DFT results

UFeAs2 (uranium iron arsenide) in P4/nmm, no. 129 | MS-PBEl | magnetic moment per atom 0.17 Bohr magnetons per atom
Ir5Co4 in I4/mmm | r2SCAN (remark: not the ground state) | magnetic moment per atom 1.00 Bohr magnetons per atom
CsMnBiCl6 (cesium manganese bismuth chloride) in P312, no. 149, (11-20)-oriented surface, 3.4-Å-thick slab | AM05 | magnetic moment per atom 0.56 Bohr magnetons per atom
Ba4HfSn2RuO12 in R-3m, no. 166 | r2SCAN | magnetic moment per atom 0.10 Bohr magnetons per atom
intermetallic CoNi2Zn in R-3m, no. 166 | PBEsol | magnetic moment per atom 0.58 Bohr magnetons per atom
Mg3Ni2O6 (magnesium nickel oxide) in I4/mmm, no. 139 | HSE06 | magnetic moment per atom 0.18 Bohr magnetons per atom
MnNiP in P4/nmm, (001) surface, 11.6 Å film | HSE06 | magnetic moment per atom 1.35 Bohr magnetons per atom
CsVSe2 (cesium vanadium selenide) in C2/c, no. 15, (100)-oriented surface, 10.5-Å-thick slab | HSE06 | magnetic moment per atom 0.50 Bohr magnetons per atom
CeScSi (cerium scandium silicide) in I4/mmm, no. 139 | WC | magnetic moment per atom 0.35 Bohr magnetons per atom
FePt2 in I4/mmm, (001) surface, 11.3 Å film | rVV10 | magnetic moment per atom 1.23 Bohr magnetons per atom
Mn2HfWO8 (manganese hafnium tungsten oxide) in Cmmm, no. 65, (010)-oriented surface, 7.0-Å-thick slab | r²SCAN+rVV10 (remark: not the ground state) | magnetic moment per atom 0.67 Bohr magnetons per atom
RhPtNiGa in F-43m, (110) surface, 6.3 Å film | N12 | magnetic moment per atom 0.28 Bohr magnetons per atom